[r2SCAN meta-GGA] monoclinic La2Sc2SnSiO in C2/m, monoclinic: cell volume per atom = 23.1 Å3/atom
[r2SCAN meta-GGA] rhombohedral Pa3Zr2N5 in R-3m, rhombohedral: density = 11.38 g/cc, energy relative to competing phases = 32 meV/atom, cohesive energy (E_coh) = 7.26 eV/atom, density of states at the Fermi level = 0.50 per eV per atom
[RPBE] (001)-oriented monoclinic WAl3 surface in C2/m, monoclinic, slab: large: *CO adsorption energy ΔE from RPBE = -0.44 eV
[r2SCAN meta-GGA] monoclinic CuP15 in P2_1/c, monoclinic: ΔH_f = -0.05 eV/atom
[a learned potential, on a structure that the potential relaxed and DFT didn't] Nb5WC6 in Cmcm: mean atomic volume of the structure optimised with a machine-learned potential and not with DFT = 10.86 Å3/atom, MLIP formation energy (MLIP-relaxed structure, no DFT relaxation) = -0.556 eV/atom, MLIP energy above competing phases (MLIP-relaxed structure, no DFT relaxation) = 51 meV/atom
[PBE0] La2MgSnO6 in P21/c: cell volume per atom = 12.9 Å3/atom
[r2SCAN meta-GGA] monoclinic LaNiO3 in P2_1/m, monoclinic: density = 6.93 g/cc, energy relative to competing phases = 200 meV/atom, cohesive energy (E_coh) = 5.71 eV/atom; vs lab value: LaNiO3 (rhombohedral, R-3c): density 7.219 g/cm³
[r2SCAN meta-GGA] YTaC2 in Pnma, (102) surface: surface energy = 1.84 J/m^2
[r2SCAN meta-GGA] Ta2NbAu4 in I4/mmm: net spin moment = 0.00 μ_B/atom
[r²SCAN+D4] monoclinic Al2Te3 (dialuminum tritelluride) in P2_1/c, monoclinic: bulk modulus K = 17 GPa
[r2SCAN meta-GGA] monoclinic CsRuIr2As3 in P2_1/m, monoclinic: cell volume per atom = 24.9 Å3/atom
[r2SCAN meta-GGA] cubic Er6Mg23H in Fm-3m, cubic, no spin: ΔH_f = -0.06 eV/atom
[r²SCAN+rVV10] trigonal Li2PbTeO6 in P312, trigonal: net spin moment = 0.00 μ_B/atom
[HSE06 with spin-orbit coupling where it matters, at 300 K] Mg6ZnAlSbTe7 in Pmn21: valence-band DOS effective mass m_d* from HSE06 = 0.46 m0
[r2SCAN meta-GGA] Cs8H3S in R-3m: density = 2.63 g/cc, energy relative to competing phases = 36 meV/atom, cohesive energy (E_coh) = 1.69 eV/atom, density of states at the Fermi level = 0.26 per eV per atom
[r2SCAN meta-GGA] hexagonal Be3ScN3 in P6_3/mmc, hexagonal: cell volume per atom = 8.1 Å3/atom